DFT results

trigonal HfIn2F6 (space group P-3m1, no. 164); r²SCAN+rVV10; volume per atom: 17.3 Å³ per atom